| compound | symmetry | case | theory | remark | result |
|---|---|---|---|---|---|
| 2H-WSe2 | - | Te_Se, optimal growth conditions for doping, Te at -0.17 eV and Se at -0.92 eV on a chemical-potential scale where the pure elements are 0 | r²SCAN+rVV10 with HSE06 band edges | not checked against measurements | defect formation energy of the 0 charge state for EF at the valence band edge 0.17 eV; ΔHf (EF = E_VBM + Eg/2) 0.17 eV |
| ZnSe | - | Ta_i, optimal growth conditions for doping, Ta at -0.06 eV on a chemical-potential scale where the pure element is 0 | r²SCAN with HSE06 band edges | a lower state may be missing; not checked against measurements | defect formation energy of the +2 charge state for EF at the valence band edge 1.25 eV; defect formation energy of the +1 charge state for EF at the valence band edge 3.18 eV; ΔHf (EF = E_VBM + Eg/2) 3.67 eV |
| MgO | Fm-3m | S on O's site, in the growth that favours it most, with chemical potentials relative to the elements of 0 eV for S and -2.6 eV for O | r²SCAN with HSE06 band edges | not checked against measurements | defect formation energy of the 0 charge state for EF at the valence band edge 2.89 eV; ΔHf (EF = E_VBM + Eg/2) 2.89 eV |
| GaInZnO4 | R3m, #160 | Sn_Zn, optimal growth conditions for doping, Sn at 0 eV and Zn at -0.48 eV on a chemical-potential scale where the pure elements are 0 | r²SCAN with HSE06 band edges + a hydrogenic model with r²SCAN's band mass | not checked against measurements | defect formation energy of the +1 charge state for EF at the valence band edge -1.94 eV; defect formation energy of the 0 charge state for EF at the valence band edge 1.06 eV |
| AlIn3As4 | P-43m, #215 | B_i, ordered alloy, at the chemical-potential limit that minimizes the defect formation energy, μ_B = -0.12 eV referenced to the element | r²SCAN+rVV10 with HSE06 band edges | a lower state may be missing; not checked against measurements | defect formation energy of the +3 charge state for EF at the valence band edge 2.79 eV; defect formation energy of the +2 charge state for EF at the valence band edge 2.99 eV; defect formation energy of the +1 charge state for EF at the valence band edge 2.84 eV; defect formation energy of the -1 charge state for EF at the valence band edge 5.30 eV; ΔHf (EF = E_VBM + Eg/2) 3.36 eV |
| ZrSiO4 | I41/amd | Y on Zr's site, in the growth that favours it most, with chemical potentials relative to the elements of -8.33 eV for Y and -9.04 eV for Zr | r²SCAN with HSE06 band edges | not checked against measurements | defect formation energy of the +1 charge state for EF at the valence band edge 2.35 eV; defect formation energy of the -1 charge state for EF at the valence band edge 2.93 eV; ΔHf (EF = E_VBM + Eg/2) -0.29 eV |
| ZrO2 | P42/nmc, #137 | Mg_i, optimal growth conditions for doping, Mg at -0.61 eV on a chemical-potential scale where the pure element is 0 | r²SCAN with HSE06 band edges | a lower state may be missing; not checked against measurements | defect formation energy of the +2 charge state for EF at the valence band edge -5.59 eV; ΔHf (EF = E_VBM + Eg/2) 0.12 eV |
| bixbyite In2O3 | Ia-3, #206 | Rh_In, Wyckoff site 8a, coordination number 6 with O ligands, mean distance 2.18 Å, optimal growth conditions for this dopant, elemental-referenced chemical potentials -0.32 eV (Rh) and -2.71 eV (In) | r²SCAN with HSE06 band edges | not checked against measurements | defect formation energy of the +3 charge state for EF at the valence band edge -2.80 eV; defect formation energy of the +2 charge state for EF at the valence band edge -2.48 eV; defect formation energy of the +1 charge state for EF at the valence band edge -1.62 eV; defect formation energy of the 0 charge state for EF at the valence band edge 0.05 eV; ΔHf (EF = E_VBM + Eg/2) -0.32 eV |
| CuAu-I AlGaAs2 | - | Be_Al, ordered alloy, under the most favorable growth conditions for the defect, Δμ_Be = -0.1 eV and Δμ_Al = -0.94 eV relative to the elemental phases | r²SCAN with HSE06 band edges + a hydrogenic model with r²SCAN's band mass | not checked against measurements | defect formation energy of the 0 charge state for EF at the valence band edge 0.76 eV |
| ferroelectric LiTaO3 | R3c | Hf on Li's site, in the growth that favours it most, with chemical potentials relative to the elements of -2.6 eV for Hf and -1.49 eV for Li | r²SCAN with HSE06 band edges | not checked against measurements | defect formation energy of the +3 charge state for EF at the valence band edge -11.73 eV; ΔHf (EF = E_VBM + Eg/2) -3.57 eV |
| hexagonal CdS | - | Cu_Cd, optimal growth conditions for doping, Cu at -0.49 eV and Cd at -1.5 eV on a chemical-potential scale where the pure elements are 0 | r²SCAN+rVV10 with HSE06 band edges | not checked against measurements | defect formation energy of the +2 charge state for EF at the valence band edge 1.10 eV; defect formation energy of the -1 charge state for EF at the valence band edge 1.93 eV |
| YAG (Al5Y3O12) | Ia-3d, #230 | Mo_i, optimal growth conditions for doping, Mo at 0 eV on a chemical-potential scale where the pure element is 0 | r²SCAN with HSE06 band edges | a lower state may be missing; not checked against measurements | defect formation energy of the +2 charge state for EF at the valence band edge 0.09 eV; defect formation energy of the +1 charge state for EF at the valence band edge 4.75 eV; defect formation energy of the 0 charge state for EF at the valence band edge 9.73 eV |
| AlN | - | Cr_i, optimal growth conditions for doping, Cr at 0 eV on a chemical-potential scale where the pure element is 0 | r²SCAN with HSE06 band edges | a lower state may be missing; an unsure finite-size correction; not checked against measurements | defect formation energy of the +4 charge state for EF at the valence band edge -0.65 eV; defect formation energy of the +3 charge state for EF at the valence band edge -1.16 eV; defect formation energy of the +2 charge state for EF at the valence band edge 0.84 eV; ΔHf (EF = E_VBM + Eg/2) 6.43 eV |
| alpha-Ga2O3 | R-3c | Br on O's site, in the growth that favours it most, with chemical potentials relative to the elements of -1.25 eV for Br and -3.34 eV for O | r²SCAN with HSE06 band edges | not converged with the cell's size; not checked against measurements | defect formation energy of the +1 charge state for EF at the valence band edge 0.86 eV; ΔHf (EF = E_VBM + Eg/2) 3.18 eV |
| In4AsP3 | P-43m, #215 | S_P, ordered alloy, under the most favorable growth conditions for the defect, Δμ_S = -1.04 eV and Δμ_P = -0.33 eV relative to the elemental phases | r²SCAN+rVV10 with HSE06 band edges + a hydrogenic model with r²SCAN's band mass | not checked against measurements | defect formation energy of the 0 charge state for EF at the valence band edge 0.46 eV |
| beta-SiC | - | Li_Si, Δμi = 0 for all elements, relative to the elemental phases | HSE06 | not checked against measurements | defect formation energy of the -3 charge state for EF at the valence band edge 11.11 eV |
| Al7GaN8 | Cm, #8 | Fe_Al, ordered alloy, 2a site coordinated by 4 N at an average distance of 1.90 Å, under the growth conditions most favorable for this defect, Δμ_Fe = -0.09 eV and Δμ_Al = -2.23 eV relative to the elemental phases | r²SCAN with HSE06 band edges | not checked against measurements | defect formation energy of the +2 charge state for EF at the valence band edge 0.34 eV; defect formation energy of the +1 charge state for EF at the valence band edge 0.54 eV; defect formation energy of the 0 charge state for EF at the valence band edge 1.43 eV; defect formation energy of the -1 charge state for EF at the valence band edge 5.05 eV; defect formation energy of the -2 charge state for EF at the valence band edge 10.58 eV; ΔHf (EF = E_VBM + Eg/2) 1.43 eV |
| PbZrO3 | Pbam | Ca on Pb's site, on the 4h site with 8 O neighbours at a mean 2.73 Å, in the growth that favours it most, with chemical potentials relative to the elements of -5.67 eV for Ca and -1.39 eV for Pb | r²SCAN with HSE06 band edges | not checked against measurements | defect formation energy of the 0 charge state for EF at the valence band edge 0.19 eV; defect formation energy of the -1 charge state for EF at the valence band edge 4.30 eV; defect formation energy of the -2 charge state for EF at the valence band edge 7.60 eV; ΔHf (EF = E_VBM + Eg/2) 0.19 eV |
| wurtzite BeO | P63mc | interstitial Cl, in the growth that favours it most, with chemical potentials relative to the elements of -1.2 eV for Cl | r²SCAN with HSE06 band edges | a lower state may be missing; not checked against measurements | defect formation energy of the 0 charge state for EF at the valence band edge 11.55 eV |
| tetragonal perovskite TiBaO3 | - | Zr_Ba, optimal growth conditions for doping, Zr at -2.26 eV and Ba at -2.25 eV on a chemical-potential scale where the pure elements are 0 | r²SCAN with HSE06 band edges + a hydrogenic model with r²SCAN's band mass | the perfect host is probably unstable at 0 K; not checked against measurements | defect formation energy of the +1 charge state for EF at the valence band edge -1.67 eV; defect formation energy of the 0 charge state for EF at the valence band edge 1.63 eV |
| 2H-MoSe2 | - | Hf_Mo, optimal growth conditions for doping, Hf at -2.36 eV and Mo at 0 eV on a chemical-potential scale where the pure elements are 0 | r²SCAN+rVV10 with HSE06 band edges | a lower state may be missing; not checked against measurements | defect formation energy of the 0 charge state for EF at the valence band edge 1.62 eV |
| rhombohedral YOF | - | As_i, optimal growth conditions for doping, As at 0 eV on a chemical-potential scale where the pure element is 0 | r²SCAN with HSE06 band edges | a lower state may be missing; an unsure finite-size correction; not checked against measurements | defect formation energy of the +4 charge state for EF at the valence band edge -3.99 eV |
| B3 AlP | - | W_Al, optimal growth conditions for doping, W at -0.43 eV and Al at -1.08 eV on a chemical-potential scale where the pure elements are 0 | r²SCAN with HSE06 band edges | the defect may not keep this charge in a larger cell; an unsure finite-size correction; not checked against measurements | defect formation energy of the +3 charge state for EF at the valence band edge 1.56 eV |
| rhombohedral GeTe | - | Ir_Ge, optimal growth conditions for doping, Ir at -1.45 eV and Ge at -0.08 eV on a chemical-potential scale where the pure elements are 0 | r²SCAN+rVV10 with HSE06 band edges | a lower state may be missing; not checked against measurements | defect formation energy of the 0 charge state for EF at the valence band edge 2.57 eV; defect formation energy of the -1 charge state for EF at the valence band edge 2.79 eV |